r2SCAN+rVV10 gives the etch step (*Ge)GeH2F + HF(g) + H2O(g) → *GeH + GeH2F2(g) + H2O(g) (HF breaking the last Ge-Ge back bond, with H2O as the proton's relay) on Ge(111):H (1 H per top Ge) (1.25 nm² cell) (remark: its k-points omit Γ, so the gap may be too wide) a highest occupied level of the slab (before the step, relative to vacuum) of -4.82 eV, a lowest unoccupied level of the slab (before the step, relative to vacuum) of -3.34 eV, a highest occupied level of the slab (after the step, with any gaseous product gone, relative to vacuum) of -4.69 eV and a lowest unoccupied level of the slab (after the step, with any gaseous product gone, relative to vacuum) of -3.20 eV.
r2SCAN+rVV10 predicts that the reaction O-InEt2* + H2O → O-InEt(OH)* + C2H6 (co-reactant's ligand exchange; following O-H* + InEt3 → O-InEt2* + C2H6; the grafted In is bonded to one O and one OH of the surface) on hydroxylated α-cristobalite SiO2(101) (single silanols, 4.9 OH/nm²) (1.63 nm² cell) has a highest occupied level of the slab (after the step, with any gaseous product gone, relative to vacuum) of -7.04 eV, a lowest unoccupied level of the slab (after the step, with any gaseous product gone, relative to vacuum) of -2.17 eV and a change in the cell's outward dipole (after the step, with any gaseous product gone, from the surface before the step) of 0.01 e Å.